Calculated properties

θ-Al2O3 (C2/m), oxygen vacancy (V_O), global-minimum configuration found for each charge state; HSE (remark: the supercell may bias an open shell's anisotropy; a charge isn't stable at this strain; not checked against measurements); change in formation energy at +2% biaxial strain in the (001) plane (charge -1, Fermi level at the valence band top): 14 meV
4H-SiC, fluorine-boron pair (F_C–B_Si), global-minimum configuration found for each charge state; HSE (remark: it may have changed its form; not checked against measurements); change in formation energy at +2% biaxial strain in the (001) plane (charge +2, Fermi level at the valence band top): 156 meV
α-quartz SiO2 (P3221), interstitial O, in its lowest form at each charge; HSE (remark: the supercell may bias an open shell's anisotropy; it may have changed its form; not checked against measurements); change in formation energy at +2% biaxial strain in the (001) plane (charge -1, Fermi level at the valence band top): -320 meV
baddeleyite-type HfO2, hafnium interstitial (Hf_i), global-minimum configuration found for each charge state; HSE (remark: it may have changed its form; not checked against measurements); change in formation energy at +2% biaxial strain in the (001) plane (charge +2, Fermi level at the valence band top): -448 meV